Calculated properties

According to r2SCAN ΔSCF on HSE06 geometries, a Si atom (bonded to 1 O at 1.66 Å and 2 Si at 2.38 Å; 1.5 Å from the defect's centre; 0.9 Å into the Si from the interface) at an O vacancy (charge 0; 0.3 Å into the Si from the interface) in a stack of SiO2 on Si(001) under 1.5% biaxial tension (remark: atoms' shifts narrowly missed their lab check; one small model of the interface; the frozen core made Si's shifts 12% too large in test molecules) has an EB(Si 2p, with defect) − EB(Si 2p, same atom without defect) of -0.69 eV.
At the PBEsol ΔSCF on HSE06 geometries level, a Si atom (bonded to 1 H at 1.49 Å and 3 Si at 2.33 to 2.35 Å; 0.7 Å into the Si from the Si/SiO2 interface at the channel's upper face) in a stack of HfO2/SiO2 on Si(110) (remark: atoms' shifts narrowly missed their lab check; one small model of the interface; the frozen core made Si's shifts 12% too large in test molecules) shows a Si 2p binding energy shift relative to the average inside the Si layer of -0.04 eV, an initial-state shift ΔEB of the Si 2p level relative to its mean in the interior of the silicon of -0.35 eV and a Si 2p binding-energy shift due to final-state effects (reference: average line inside the silicon) of 0.31 eV.
At the HSE06 ΔSCF on r2SCAN geometries level, Si on Al's site in alpha-Al2O3 (R-3c) (charge -1, atom: Si with 3 O at 1.72 Å, part of the defect) (remark: such values missed their lab check; the frozen core may make Si's shifts 10 to 20% too large) shows a Si 2p BE shift referenced to the silicon-on-aluminum defect with charge +1 of -3.39 eV.
At the PBEsol ΔSCF on HSE06 geometries level, a Si atom (bonded to 4 O at 1.55 to 1.76 Å; 2.3 Å from the defect's centre; 0.2 Å into the amorphous Al2O3 from the interface) at an O vacancy with added H (charge +3; 1.9 Å into the amorphous Al2O3 from the interface) in a stack of amorphous SiO2 capped with amorphous Al2O3 (remark: atoms' shifts narrowly missed their lab check; one small model of the interface; includes a wider rearrangement of the stack; atoms move off their sites; the passivant doesn't stay bonded at the defect; the frozen core made Si's shifts 12% too large in test molecules) shows an EB(Si 2p, with defect) − EB(Si 2p, same atom without defect) of 2.19 eV, a Si 2p ΔBE, initial-state part (with defect minus without, same atom) of 2.20 eV and a core-hole screening contribution to the Si 2p shift with respect to the same atom in the absence of the defect of -0.01 eV.